When AlCl₃ adsorbed on the clean C54 TiSi₂(001) surface (coverage 0.64 per nm², intact) is calculated with r2SCAN+rVV10 (remark: not checked against measurements; the thin slab distorts; counts from the monomer, though the vapour can be largely dimers; the surface is metastable, as it has a lower form; at best metastable, as a reacted form is lower in r2SCAN+rVV10; a bond of the surface opens), the energy of adsorption, negative when adsorption is favorable is -3.02 eV.
We ran ωB97M-V//r2SCAN+rVV10 on AlMe3 adsorbed on hydroxylated monoclinic HfO2(001), with 7.6 bridging OH per nm² (coverage 0.95 per nm², intact) (remark: not checked against measurements; counts from the monomer, though the vapour can be largely dimers) and found that its energy of adsorption, negative when adsorption is favorable is -1.82 eV.